Calculated properties

bare Ru(0001) surface, reaction Ru(tmm)(CO)3 → Ru(tmm)(CO)2* + CO* (Ru(tmm)(CO)3 = tricarbonyl(trimethylenemethane)ruthenium) at a full inhibitor layer of benzotriazole (bound by benzotriazole → C6H5N3*; 1.9 per nm²), less one molecule per cell,, 1.57 nm² of surface per supercell by r²SCAN+rVV10 -> Bader charge of the reacting C atom at the transition state 0.71 e
bare Cu(111), reaction Ru(EtCp)2 → C14H17Ru* + H* (by C-H scission; Ru(EtCp)2 = bis(ethylcyclopentadienyl)ruthenium) at a full inhibitor layer of ethanol (bound by EtOH → C2H5O* + ½ H2; 4.7 per nm²), 1.48 nm² cell by r²SCAN+rVV10 (remark: an unconfirmed saddle; the inhibitors move aside, over an unknown barrier) -> Bader charge of the reacting C atom at the transition state -0.17 e, Bader charge of the reacting H atom at the transition state -0.13 e
methylated amorphous SiO2 (a model of SiOCH), with 2.8 Si-CH3 and 1.4 OH per nm², reaction C-H* + RuO4 → C-(RuO4·H)* at a full inhibitor layer of butyl(dimethylamino)dimethylsilane (bound by SiMe2(nBu)(NMe2) + H* → SiC6H15* + C2H7N; 0.7 per nm²), 1.45 nm² cell by r²SCAN+rVV10 (remark: one patch of a glass that a learned potential made; the slab may have a lower form) -> Bader charge of the reacting C atom at the transition state -0.86 e, Bader charge of the reacting H atom at the transition state 0.43 e
Mo(110) + (2×1)-O(3-fold hollow) at θ = 1/2, reaction SiMe3(NMe2) → C5H14NSi* + H* (by C-H scission, on the surface's metal atoms; SiMe3(NMe2) = (dimethylamino)trimethylsilane), 1.12 nm² of surface per supercell by r²SCAN+rVV10 -> Bader charge of the reacting C atom at the transition state 0.61 e, Bader charge of the reacting H atom at the transition state -0.40 e